Computed values

Crystal  Space group  Method  Volume per atom [Å^3/atom]
TiCoCu  Cmcm, #63  r2SCAN meta-GGA  13
C13H15IO4  P1, #1  r²SCAN+rVV10  9
Sc3Rh5Pd2P2  I4/mmm, #139  r2SCAN meta-GGA  16
Ba2NiRhIn6  R-3m, #166  r2SCAN meta-GGA  27